According to r²SCAN, SrTiN2 in P4/nmm has an effective hole mass parallel to the ab plane of 0.43 mₑ and a hole effective mass along [001] of 2.6 mₑ.